First-principles data

| compound | system | functional | remark | trapping energy [eV] |
|---|---|---|---|---|
| chalcopyrite GaAlN₂ | self-trapped electron polaron | r²SCAN | no self-trapped carrier was found | 0.00 |